Computed values

DyBiSe3 [Pnma] was studied in DFT-r2SCAN, where its electronic permittivity by r2SCAN equals 10.83.
Within DFT-r2SCAN, ZnIn2SnO6 [R3] is found to have an electronic permittivity by r2SCAN of 4.35.
Within DFT-r2SCAN, Mg5Te4S [I-4m2] is found to have an electronic permittivity by r2SCAN of 4.83.
MgZn4S5 [I-4] was studied in DFT-r2SCAN, where its electronic permittivity by r2SCAN equals 5.04.
Within DFT-r2SCAN, RbYO2 [R-3m] is found to have an electronic permittivity by r2SCAN of 3.44.
Ba3Ga3NbSi2O14 [P321] was studied in DFT-r2SCAN, where its electronic permittivity by r2SCAN equals 3.38.
ZrPdSn [F-43m] was studied in DFT-r2SCAN, where its electronic permittivity by r2SCAN equals 18.17.
Within DFT-r2SCAN, hexagonal perovskite Ba5Nb4O15 is found to have an electronic permittivity by r2SCAN of 4.64.